* single Nb adatom on suspended graphene with a tetravacancy made by removing one C atom and its three neighbours, each of its 6 edge atoms terminated by one H: rev-vdW-DF2 on r²SCAN+rVV10 geometries (remark: the same calculation in r2SCAN+rVV10 missed its lab check; a lower state that displaces an atom of the sheet isn't counted) binding energy (at its deepest site, against the free atom, positive if bound) 3.41 eV, energy relative to an adatom on the pristine sheet (at its deepest site) -1.94 eV
* the gas-phase dissociative ionization e⁻ + SiMeCl3 → SiMeCl2⁺ + Cl + 2 e⁻: B2GP-PLYP-D3(BJ)//ωB97X-D3(BJ) (remark: not checked against measurements) thermochemical threshold energy at 0 K 11.96 eV